DFT results

crystal  system  method  remark  result
amorphous SiO2 with 4.1 OH per nm²  trimethylindium adsorbed, 1.45 nm² cell, gas at 10 Pa  transition-state theory on ωB97M-V//r²SCAN+rVV10  not checked against measurements; one patch of a glass that a learned potential made; the slab has a lower form  log10 of the equilibrium fractional coverage by the intact molecule, ignoring reactions (250 °C) -6.7
NH2/NH-terminated amorphous Si3N4 (4.3 NH2/nm², 4.3 NH/nm²)  MoCl5 adsorbed on a full inhibitor layer of 1,2,4-triazole (bound by triazole + NH2* → C2H2N3* + NH3; 3.4 per nm²), less one molecule per cell,, 1.16 nm² surface unit cell, gas-phase pressure of 10 Pa  transition-state theory on rev-vdW-DF2//r²SCAN+rVV10  not checked against measurements; one patch of a glass that a learned potential made; the slab has a lower form; with estimated vibrations  log10 of the equilibrium fractional coverage by the intact molecule, ignoring reactions (400 °C) -3.2